Computed values

With DFT (PBEsol), we obtain for ZrGa₂ (Fddd) (with the lattice vectors of ZrSn₂) a density of states within about 0.2 eV of the Fermi level of 1.079 states/eV per atom. With DFT (PBE), we obtain for an isolated sheet of MoReS₂Se₂ (biaxial strain ε∥ = +1.5%) (remark: doubtful) a work function of 4.7 eV. With DFT (PBE), we obtain for ordered Ba₀.₅Ca₀.₅TiO₃ (P4/mmm) a mean electron mass of 0.59 electron masses. Calculations on Ba₃Al₂Si₂ (Immm) ((100) biaxial strain, ε∥ = +3%, ε⊥ = 0) with r2SCAN meta-GGA yield a mean distance to the nearest neighbour of 3.004 Å, a shortest distance from Ba to its first shell of neighbours of 3.565 Å and a longest distance from Ba to its first shell of neighbours of 3.839 Å. Calculations on ordered Ga₀.₅Al₀.₅BN₂ (P3m1) with DFT (PBEsol) yield a transverse speed of sound in a polycrystal of 5.690 km/s and an elastic Debye temperature of 927.4 K. Calculations on Ni₂InSb (Pmn2₁) (-1.5% strain applied along the [010] axis) with WC yield a density of states within about 0.2 eV of the Fermi level of 0.372 states/eV per atom. Calculations on Ba₃Ti₂SnO₉ (Cmmm) (ε_biax = -1% in the (001) plane) with DFT (PBE) yield a longest distance from Ti to its first shell of neighbours of 2.059 Å and a strain normal to the (001) plane of 0.734 %. Calculations on BaPbTi₂O₆ (Amm2) with DFT (PBEsol) yield an energy of formation of -2.8 eV per atom.